First-principles data

With DFT (PBEsol), we obtain for a neutral iron-on-platinum antisite in tetragonal PtFeZr2Sb2 in I-42d, #122 (simulation box of 24 atoms) a largest local spin magnetic moment μ_spin of 0.842 Bohr magnetons.
Calculations on a neutral missing indium atom (6-fold site) in orthorhombic Ga3In3S8 in Imm2, #44 (simulation box of 28 atoms) with r2SCAN+rVV10 yield a DOS near EF (about ±0.4 eV) of 0.109 states/eV per atom.
With DFT (PBEsol), we obtain for the (010) surface of YSc5P6 in C2/m (5.6 Å film) a DOS near EF (about ±0.2 eV) of 0.494 states/eV per atom.
With r2SCAN+D3(BJ), we obtain for rhombohedral TaSe2 in R-3m, #166 a calculated bandgap energy of 0.00 eV. In the lab, TaSe2 (2H, P63/mmc) shows a band gap of 0 eV (a metal, no gap).
Calculations on Na substituting for Sc in scheelite-type ScVO4 in I41/a (1 in 4) with hybrid DFT (HSE06) yield an energy of substitution of 9.32 eV.
Calculations on hexagonal Pd6BaGe4 in P-6m2, #187 with hybrid DFT (HSE06) yield a DOS near EF (about ±0.4 eV) of 0.348 states/eV per atom.
Calculations on hexagonal WP in P-6m2, #187 with rSCAN yield a DOS near EF (about ±0.4 eV) of 0.383 states/eV per atom.
Calculations on monoclinic In2Cs2As2O (010) in C2/m, #12 (film 6.5 angstroms in thickness) with HSEsol yield an ionization potential (IP) of 4.20 eV.
Calculations on a zinc atom occupying a titanium lattice site in H-phase AlTi2C (1/16 substitution) with r2SCAN+rVV10 yield a DOS near EF (about ±0.4 eV) of 0.431 states/eV per atom.
With DFT (PBEsol), we obtain for monoclinic Zn2Be2TeS3 in Cm, #8 a mean bond length at the Te site for 4-fold coordination of 2.478 Å and a mean bond length at the S site for 4-fold coordination of 2.252 Å.
Calculations on a neutral missing germanium atom in tetragonal CaGeN in P4/nmm, #129 (simulation box of 24 atoms) with TPSS yield a DOS near EF (about ±0.4 eV) of 0.198 states/eV per atom.
Calculations on a germanium atom occupying a nitrogen lattice site (5-fold site) in orthorhombic K2BC3N3 in Fdd2, #43 (1/12 substitution) with r2SCAN+D3(BJ)-ATM yield an energy of substitution of 3.86 eV.